{"compound": "HfO2(001) (monoclinic, clean surface)", "system": "F atom (in F4Mo; bonded to Mo; F-Mo 1.86 Å) of reacted MoF6 (split into F4Mo (on Hf and O) and 2 × F (on Hf)), 0.95 nm⁻² coverage", "method": "r²SCAN+rVV10", "remark": "the surface is metastable, as it has a lower form; other products may be lower", "height above the adsorbate-free surface's top heavy atom [Å]": 2.0}
{"compound": "reaction Rh(CH2CHCHCH2)(Cp)* + O* → Rh(CH2CHCHCH2)* + cyclo[CH(O)CHCHCHCH]* on Rh(100)", "method": "harmonic transition-state theory on optB88-vdW//rev-vdW-DF2", "remark": "the same calculation in rev-vdW-DF2 missed its lab check on barriers; an adsorbate's ring lies on the surface, and has nearly left its metal; only an estimate, as no saddle converged", "log10 of the forward rate constant in s⁻¹ (200 °C, per site at unit coverages)": -3.3, "log10 of the forward rate constant in s⁻¹ (300 °C, per site at unit coverages)": -0.5, "log10 of the forward rate constant in s⁻¹ (400 °C, per site at unit coverages)": 1.6}
{"compound": "reaction Ni(CH3C(O)CHC(CH2)O)(acac)* → Ni(acac)* + CH3C(O)CHC(CH2)O* on Al-terminated NiAl(100)", "system": "acac: acetylacetonate", "method": "r²SCAN+rVV10//rev-vdW-DF2", "remark": "this method puts whole depositions too far uphill", "reaction energy (each species adsorbed separately) [eV]": -1.04}
{"compound": "Ti-substituted Pca2₁ ZrO2, 12.5% of cation sites", "system": "Zr28Ti4O64 SQS (one configuration), (111) film strained biaxially by +2%, collective polarization reversal, anions crossing the cation planes, Pbcm-mediated", "method": "r²SCAN+rVV10", "remark": "the polar phase is strongly distorted", "mean travel of the anions relative to the cations [Å]": 0.879, "effective charge of an anion over its travel [e]": -2.04}
{"compound": "bare wurtzite ZnO(10-10)", "system": "reaction H2 → H* + H* (dissociative adsorption), 1.34 nm² cell", "method": "RPBE//r²SCAN+rVV10", "remark": "r2SCAN+rVV10 missed its lab check on barriers", "activation barrier (from the adsorbed state) [eV]": 0.19, "transition-state energy (relative to the separated reactants) [eV]": 0.22, "overall barrier (largest rise from any state to a later one) [eV]": 0.22}
{"compound": "interstitial H at the interfaces of SiO2 on both polar surfaces of Al0.25Ga0.75N", "system": "SiO2 on N-face Al0.25Ga0.75N(000-1), interface 2, 2.6 Å deep in the Al0.25Ga0.75N, 1 N neighbours for q = +1, 3 Al for q = -1", "method": "TASK", "remark": "one site in one model; the H stays a proton, with its electrons on the stack's own atoms; its depth differs with its charge; the same calculation in HSE06 missed its lab check", "effective correlation energy U (charge 0) [eV]": -1.69}
{"compound": "amorphous Si3N4 terminated with 4.3 F and 4.3 NH per nm²", "system": "O atom (bonded to 2 Si of the surface) of adsorbed atomic O, 0.86 nm⁻² coverage", "method": "PBEsol ΔSCF on r²SCAN+rVV10 geometries", "remark": "not checked against measurements; one small patch, and a learned potential made the glass; the surface is metastable, as it has a lower form; a bond of the surface opens", "core-level O 1s binding-energy shift (relative to O bonded to 2 H in gaseous H2O) [eV]": -2.61}
{"compound": "Si dangling bond bonded to two Si atoms and one Ge atom near the SiO2/strained Si0.75Ge0.25(110) interface, Si0.75Ge0.25 at the in-plane lattice constant of Si", "system": "0.8 Å into the Si0.75Ge0.25 from interface 2, total charge +1, reaction: Si-H + H on an anion → bare Si + H2", "method": "HSE06 + transition-state theory with a kT/h prefactor", "remark": "one path at one site in one model; the H2 is bound to the site; this method missed its lab check", "log10 of the zero-point-corrected reverse rate per second (at 125 °C)": 10.6, "log10 of the zero-point-corrected reverse rate per second (at 400 °C)": 11.8}
{"compound": "amorphous In-Zn-O with In:Zn = 2:1", "system": "Zn atom (bonded to 5 O at 1.96 to 2.19 Å), pristine structure from quench run 4", "method": "LAK on r²SCAN geometries", "remark": "such values missed their lab check; a learned potential made the glass", "quadrupole coupling C_Q of ⁶⁷Zn [MHz]": -18.6}
{"compound": "Cl-terminated Si(100)-(2×1) (one Cl per dimer atom)", "system": "surface Cl atom (bonded to Si of the adsorbate; 1.7 Å above the adsorbate-free surface's top heavy atom) beside reacted SiH2 (turned into ClH2Si (with Cl from the slab, on Si)), 0.85 nm⁻² coverage", "method": "r²SCAN+rVV10", "remark": "other products may be lower", "bond length Cl-Si (to the adsorbate) [Å]": 2.05}
{"compound": "In-Ga-Zn oxide (amorphous, 1:4:1 metal atomic ratio)", "system": "Ga atom (bonded to 4 O; 3.80 Å from the defect) at an O vacancy holding one H (charge +1; as H on metal; the missing O was bonded to 2 Ga and 1 Zn; nearest metals Zn at 1.6 Å, Ga at 1.7 Å, Ga at 3.1 Å, Ga at 3.1 Å and Ga at 3.3 Å)", "method": "LAK on r²SCAN geometries", "remark": "such values missed their lab check; a learned potential made the glass", "quadrupole coupling C_Q of ⁷¹Ga [MHz]": 23.6}
{"compound": "ZnTe (zinc telluride)", "space_group": "F-43m, no. 216", "system": "hydrogen interstitial at the Zn-core 30-degree Shockley partial, Burgers vector 1/6⟨112⟩, line along ⟨110⟩, glide plane (111), core structure: glide set, unreconstructed, one defect per 17.3 Å of line", "method": "dielectric-dependent r²SCAN hybrid on r²SCAN geometries", "remark": "the same calculation in r2SCAN missed its lab check in Si; includes the potential of a charged line, which depends on the cell", "binding energy to the dislocation (positive if they attract, Fermi level at mid-gap, charge -1 at the core and +1 in the bulk) [eV]": 2.17}
{"compound": "amorphous In-Ga oxide (In:Ga = 1:2)", "system": "In atom (bonded to 6 O; 3.66 Å from the defect) at an O vacancy holding two H (charge 0; as two H on metals; the missing O was bonded to 2 In and 1 Ga; nearest metals Ga at 1.9 Å, Ga at 2.7 Å, In at 2.9 Å, Ga at 3.2 Å and In at 3.3 Å)", "method": "r2SCAN", "remark": "such values missed their lab check, which had only other elements; a learned potential made the glass", "quadrupole coupling C_Q of ¹¹⁵In [MHz]": 188, "field-gradient asymmetry η": 0.55}
{"compound": "amorphous-phase Ta3N5", "system": "reaction Ta-N + H2 → Ta-H + H-N of one molecule with one Ta-N bond, at one representative 2.15 Å Ta–N bond, attacked Ta coordinated by 6 N, leaving N by 4 Ta at 77°, 103° and 163° to that bond", "method": "r²SCAN+rVV10", "remark": "a learned potential made the glass; other bonds change too", "zero-point correction to the energy of the molecule beside the bond before it reacts (relative to the free gas and the empty glass) [eV]": 0.23}
{"compound": "Ga on As's site near the interface of pseudomorphic Al0.25Ga0.75As on GaAs(001)", "system": "0.9 Å into the GaAs from interface 1, at a site bonded to 4 Ga, Fermi level at the VBM of GaAs, against α-Ga and grey As", "method": "r2SCAN", "remark": "one site in one model; not converged with the cell's size; not checked against measurements", "formation energy (charge +1) [eV]": 2.54, "formation energy (charge 0) [eV]": 2.41, "formation energy (charge -1) [eV]": 2.59}
{"compound": "In-Ga-Zn oxide (amorphous, 1:1:2 metal atomic ratio)", "system": "O atom (bonded to 1 In, 1 Ga and 2 Zn; 2.49 Å from the defect) at interstitial H (charge -1; as H on metal; nearest metals Ga at 1.7 Å, Zn at 1.8 Å, Zn at 2.3 Å, Ga at 2.4 Å and Ga at 3.5 Å)", "method": "LAK on r²SCAN geometries", "remark": "such values missed their lab check; a learned potential made the glass; usually not the lowest form at this charge; the sign means little, as η is near 1", "quadrupole coupling C_Q of ¹⁷O [MHz]": 2.08}
{"compound": "α-quartz GeO2", "space_group": "P3121", "system": "interstitial Ni", "method": "HSE06", "remark": "a lower state may be missing; this method missed its lab check on levels", "emission width at 300 K (hole capture at charge +1) [eV]": 0.72}
{"compound": "rutile titanium dioxide", "space_group": "P42/mnm, no. 136", "system": "substitutional Pd impurity at the Ti site (Pd_{Ti}), charge -2, spin 1, approx. D2h", "method": "r²SCAN on HSE06 geometries", "net spin on all the O atoms [electrons]": 0.48, "net spin on all the Pd atoms [electrons]": 1.24, "net spin on all the Ti atoms [electrons]": 0.28}
{"compound": "monoclinic HfO2(001) film on an amorphous SiO2 substrate", "system": "O atom (bonded to 2 Hf at 1.90 to 1.99 Å with an angle of 116°; 3.6 Å from the defect's centre; 0.2 Å into the monoclinic HfO2 from the interface) at Y on Hf's site (charge -1; 0.9 Å into the monoclinic HfO2 from the interface) in a stack", "method": "HSE06 ΔSCF", "remark": "atoms' shifts narrowly missed their lab check; one small model of the interface", "core-level O 1s binding-energy shift (relative to the mean line inside the monoclinic HfO2 without the defect) [eV]": -1.30}
{"compound": "cyclo[C(CH2CH3)CH2CH2CH2CH]* on Co/Si-terminated CoSi2(110)", "method": "optB88-vdW//rev-vdW-DF2", "remark": "the same calculation in rev-vdW-DF2 missed its lab check", "adsorption energy (negative if bound) [eV]": -1.31, "formation energy (against CH4(g) and H2(g)) [eV]": 4.57}
{"compound": "NbC", "space_group": "Fm-3m", "system": "F trapped at a vacancy of C, F next to 6 Nb and 12 C", "method": "PBEsol on rescaled r²SCAN geometries", "remark": "not checked against measurements", "binding energy of interstitial F to the vacancy (positive if they attract, without zero-point energy) [eV]": 3.88, "binding energy of interstitial F to the vacancy (positive if they attract, with zero-point energy from r2SCAN) [eV]": 3.89}
{"compound": "atomic C adsorbed on Al-terminated D023-ZrAl3(110)", "method": "rev-vdW-DF2", "remark": "this method missed its lab check", "formation energy (against CH4(g) and H2(g)) [eV]": 1.99}
{"compound": "the reaction CH3CH2I* → CH2CH2I* + H* on Ru(0001) precovered with 2.9 CH2CHCH2 per nm²", "system": "1.02 nm² cell", "method": "harmonic transition-state theory on RPBE//rev-vdW-DF2", "remark": "an adsorbed state may be short-lived", "log10 of the backward rate constant in s⁻¹ (300 °C, per site at unit coverages)": 10.7}
{"compound": "SiHCl3* dissociation to SiHCl2* + Cl* on the (112) face of Si-terminated tetragonal MoSi2 carrying 8.1 CO per nm²", "system": "surface cell area 1.24 nm²", "method": "harmonic transition-state theory on r²SCAN+rVV10//rev-vdW-DF2", "remark": "the same calculation in rev-vdW-DF2 missed its lab check on clean surfaces' barriers; the layer has a lower arrangement that the search missed; the barrier may be too high, as the path starts above the reactants' lowest state; the surface itself rearranges; counts from the reactant's rearranged layer; the top may be too high, as its layer is in a higher form than the reactant's; may include a further rebuilding of the surface; a lower path, on which other bonds change too, may exist; may be too fast, as any rise to the separated fragments isn't counted", "log10 of the reaction probability per collision from the gas (300 °C, if the layer doesn't block it)": -18.3}